DFT results

compound, symmetry, system, theory, E_vac − EF [eV]
Rh3Ru4, P63/m, "(0001)-oriented surface, 8.5 Å slab", PBEsol, 5.25